First-principles data

Formula	Symmetry	Functional	Remark	E_mix (ref. RbN3 and RbP3, both I4/mcm) [meV/atom]
Rb2P3N3	Fmmm	r2SCAN+D3(BJ)	doubtful: the cell and its end members may not have kept one structure	134.0